- a-In–Ga–Zn–O with cation ratio In:Ga:Zn = 3:1:2, O atom (neighbours Zn at 1.94 Å (which has 4 O), In at 2.16 Å (7 O), In at 2.20 Å (6 O), In at 2.20 Å (7 O); 3.12 Å from the defect) at an O vacancy holding one H (charge +1; as H on metal; the missing O was bonded to 2 In, 1 Ga and 1 Zn; nearest metals Zn at 1.8 Å, In at 2.0 Å, In at 2.1 Å, Ga at 2.8 Å and Ga at 3.5 Å): r2SCAN ΔSCF (remark: not checked against measurements; a learned potential made the glass; without the cell's charged background, about 0.2 eV higher per unit of positive charge) core-level O 1s binding-energy shift (relative to its element's mean in the defect-free film) -0.41 eV
- Ga2O3 (gallium oxide) [C2/m], β-Ga2O3 structure, b < c < a, β = 104°, (100)[001] shear, other stress components relaxed: r2SCAN stiffness of the softest long-wavelength acoustic wave (at 21% shear strain) 14.8 GPa
- wurtzite Al0.667Sc0.167Y0.167N, 180° domain wall, (10-10) wall plane, inversion boundary IDB* with zigzag structure, one sample of random alloy disorder on 216 sites: r2SCAN+rVV10 lattice constant a (of a single domain) 3.307 Å, lattice constant c (of a single domain) 5.067 Å
- process LaBr3(g) + e⁻ → LaBr2(g) + Br⁺(g) + 2e⁻: B2GP-PLYP-D3(BJ)//ωB97X-D3(BJ) (remark: not checked against measurements) thermochemical threshold energy at 0 K 16.30 eV